DFT results

tetragonal ZrNbGa(100) surface (No. 129), 9.6 Å thick layer; SevenNet-l3i5 (machine-learned potential); γ_surf 1.7 J m-2
tetragonal K₂TlVSe₄(001) surface (No. 121), 15.3 Å thick layer; PET-OMat-S (machine-learned potential); γ_surf 0.1 J m-2
cubic barium tin oxide (No. 221), lutetium incorporated on the tin sublattice, 1 out of 8; PBEsol+D3(BJ) (remark: doubtful: it includes the strain energy of another functional's geometry); substitutional energy -2.7 eV
NbW (P4/nmm), (110) surface, 11.2 Å film; LDA (remark: doubtful: it includes the strain energy of another functional's geometry); γ_surf 3.8 J m-2